Measurements on BiFeO3 (perovskite) find a saturation moment per atom of 0.01 μB (in a saturating field, 5 K, weak ferromagnetism of canted antiferromagnet, epitaxial film, SQUID magnetometry). According to PBEsol+SOC, alpha-BiFeO₃ (-1.5% uniaxial strain along [0001], other dimensions held) has a net moment of 0.0 μB per atom.
According to PBEsol+SOC, LaMn2SbAs in Cmcm has a net moment of 0.8 μB per atom.